Task: estimate the HSE06 (relaxed in HSE06) result for H_i in a-In-Hf-Zn-O (In:Hf:Zn = 3:1:2) (remark: a learned potential made the glass; the activation energy is too high, to judge by measurements on In-Ga-Zn oxides).
Answer: standard deviation over samples of the long-range migration barrier from the deepest site, charge +1 0.20 eV

Q: What does r2SCAN give for interstitial hydrogen in amorphous indium magnesium oxide (In:Mg = 5:1) (remark: a learned potential made the glass; the activation energy is too high, to judge by measurements on In-Ga-Zn oxides)?
A: The standard deviation over samples of the long-range migration barrier from the deepest site, charge +1 is 0.27 eV.